First-principles data

Compound & Symmetry & System & Method & Result \\
\hline
CrGa$_4$Ge & C2/m & - & r²SCAN & maximum atomic magnetic moment μ$_{max}$ 2.30 μB; J$_s$ 0.00 T; abs(P(E$_F$)) 0.00 %; energy of the lowest non-ferromagnetic order relative to the ferromagnetic state -12 meV per magnetic atom \\
HfSnGeO6 & P42nm & no spin & r2SCAN+U+rVV10 & ρ$_{calc}$ 7.66 g/cm³ \\
Sc$_2$Se$_3$ & R-3c & - & r²SCAN & shear modulus 33 GPa; elastic modulus 87 GPa \\
NiTi$_2$NbN$_5$ & R3m & - & r²SCAN & cell volume per atom 10.6 Å³ per atom \\